## C2/m Ni3Sn4(100) on Fm-3m CoSi2(111)
r²SCAN+rVV10 results
work of separation (WoS): 2.75 J/m²
minimum atom–atom distance between film and substrate: 2.26 angstrom
Φ(Ni₃Sn₄) − Φ(CoSi₂): -0.921 eV

## RuO₂(100) on top of NbB₂(101̄1), fit 2
r²SCAN+rVV10 results
work of separation (WoS): 3.04 J/m²
minimum atom–atom distance between film and substrate: 1.45 angstrom
Φ(RuO₂) − Φ(NbB₂): 1.36 eV

## Na₃Sb(101̄1) on top of GeAsSe(001)
r²SCAN+rVV10 results
work of separation (WoS): 0.450 J/m²
minimum atom–atom distance between film and substrate: 2.82 angstrom
interface dipole (ID): -1.65 eV

## P42/mnm SnO2(100) on Fd-3m Ge(110)
r²SCAN+rVV10 results
work of separation (WoS): 1.56 J/m²
minimum atom–atom distance between film and substrate: 1.82 angstrom
interface dipole (ID): 1.07 eV